DFT results

C12H12CdI2N6 (space group P-1, triclinic) by r2SCAN+rVV10 => K/μ 2.57, longitudinal speed of sound 3.06 km s⁻¹, speed of sound (transverse waves) 1.55 km s⁻¹, mean sound speed 1.74 km s⁻¹, θ_D 227 K, theoretical minimum κ_L 0.66 W/mK
Na4LiCe3S8 (space group R-3m, rhombohedral) by r2SCAN meta-GGA => 5d-projected local density of states at the Fermi level per eV per cerium atom 0.008, 4f-projected local density of states at the Fermi level per eV per cerium atom 4.57, 3p-projected local density of states at the Fermi level per eV per sulfur atom 0.005
Cu3Si (space group I4/mmm, tetragonal) by r2SCAN meta-GGA => absorption cross section per particle volume (C_abs/V) for a small sphere immersed in water, 400 to 700 nm 25 μm²/μm³, absorption cross section per particle volume (C_abs/V) for a small sphere immersed in water, 700 to 1350 nm 3.2 μm²/μm³
CoNiAl2 (space group P4/mmm, tetragonal) by r2SCAN meta-GGA => local magnetic moment on Co 0.77 μ_B, local magnetic moment on Ni 0.11 μ_B
parafransoletite (Ca3Be2(HPO4)2(PO4)2·4H2O) by r2SCAN meta-GGA => energy separation ΔE to the next valence band 0.01 eV
La3Co2Ni7 (space group R-3m, rhombohedral) by r2SCAN meta-GGA => occupation n_5d per La atom 2.6, occupied La 5d band centre relative to E_F -2.84 eV, occupation n_4f per La atom 0.3, occupied La 4f band centre relative to E_F -1.91 eV, occupation n_3d per Co atom 7.8, occupied Co 3d band centre relative to E_F -2.39 eV
Mg16Al13 (space group Cm) by r2SCAN meta-GGA => enthalpy of formation -0.01 eV per atom
Na (space group P6_3/mmc, hexagonal) by r2SCAN meta-GGA => electric field gradient V_zz at Na 0.01 ×10²¹ V/m²
SrZrAs2 (space group R-3m) by r2SCAN+rVV10 => maximum ρλ over the transport axes 98.0 ×10⁻¹⁶ Ω m²
ScCu4In (space group F-43m, cubic) by r2SCAN meta-GGA => occupation n_5p per In atom 3.0, occupied In 5p band centre relative to E_F -3.04 eV
Sr4Rh2Zn3 (space group C2/m, monoclinic) by r2SCAN meta-GGA => ω_p 2.94 eV, rms electron group velocity at E_F 4.02 ×10⁵ m/s, ρ_0λ product 24.7 ×10⁻¹⁶ Ω m², minimum unscreened plasma frequency 2.44 eV, maximum plasma frequency 3.25 eV, product of resistivity and electron mean free path along the most favourable axis 21.2 ×10⁻¹⁶ Ω m²
Sr6Pd3Zn (space group P2_1/m, monoclinic) by r2SCAN meta-GGA => maximum ρλ over the transport axes 65.4 ×10⁻¹⁶ Ω m²
ordered Rb0.5K0.5F3 (space group C2/m, monoclinic) by r2SCAN meta-GGA => E_hull 75 meV per atom, energy of cohesion 2.35 eV per atom, crystallographic density D_x 2.52 g/cc
RaCe2EuO6 (space group Pmc2_1, orthorhombic) by r2SCAN meta-GGA => density of states at the Fermi level 1.09 per eV per atom
Mn2Se3S (space group P-3m1) by HSE06 hybrid DFT => calculated E_g 0.00 eV
Ba(OH)Br·4H2O (space group P-1, triclinic) by r2SCAN+rVV10 => enthalpy of formation -1.37 eV per atom